First-principles data

At the r²SCAN level, PbAl2S4 (Cccm) shows a magnetic moment of 0.00 μB per atom. According to r²SCAN+D4, AuSCl (P21/c) has a magnetic moment of 0.00 μB per atom. According to r²SCAN, Tm2Cd6Zn (P-1) (remark: 4f moments left out) has a magnetic moment of 0.00 μB per atom. According to r²SCAN, chalcopyrite CaGeN₂ has a magnetic moment of 0.00 μB per atom.